1. interstitial H near the interface of monoclinic HfO2(001) on amorphous SiO2, 1.5 Å into the amorphous SiO2 from interface 1, bonded to 1 O at charge +1, bonded to 1 Si at charge -1: HISS (remark: one site in one model; shallow levels aren't counted) most stable charge state for EF at the valence band maximum of monoclinic HfO2 1 e, q_stable (EF at CBM of m-HfO2) -1 e